Calculated properties

We ran r2SCAN+U on Bi2CoRhO6 in P21/c and found that its μ_Co is 2.55 μB and its μ_Rh is -0.30 μB. When IMg3O6 in R-3 is calculated with HSE06 hybrid DFT, the calculated energy band gap is 2.39 eV. We ran r2SCAN+rVV10 on Cs3La3ZrSe8 in R-3m and found that its mean Bader basin volume V_Bader of Cs is 38.5 Å³, its mean Bader basin volume V_Bader of La is 22.4 Å³, its mean Bader basin volume V_Bader of Zr is 14.0 Å³ and its mean Bader basin volume V_Bader of Se is 39.5 Å³. When the 193Ir Mössbauer spectrum of Fe4Ir2GaSi in P-4m2 is calculated with r2SCAN meta-GGA, the isomer shift (IS) at the Ir site relative to Ir metal is 0.25 mm/s. When Cu2SY8 in C2/m is calculated with r2SCAN meta-GGA, the cell volume per atom is 27.5 Å^3/atom. When C19H11NO2RuS in P-1 is calculated with r2SCAN+rVV10 shifted to the HSE06 gap, the direct optical absorption onset E_onset at 1 μm⁻¹ is 3.24 eV, the calculated absorption edge offset above Eg is 0.01 eV, the direct optical absorption onset E_onset at 10 μm⁻¹ is 3.75 eV, the absorption coefficient at 589 nm from direct transitions is 0.00 per μm and the photovoltaic efficiency limit of a 0.5 μm film from direct optical transitions is 2.4 %. When BeGeSb2 in I-42d is calculated with HSE06 hybrid DFT, the calculated smallest direct gap is 0.92 eV, the calculated fundamental gap including spin–orbit effects is 0.31 eV and the calculated minimum direct band gap with spin-orbit coupling is 0.71 eV. When O6RhSbSr in P312 is calculated with r2SCAN shifted to the HSE06 gap, the refractive index at 589 nm (E ⊥ c) is 0.66 and the refractive index along the c axis at 589 nm is 2.70.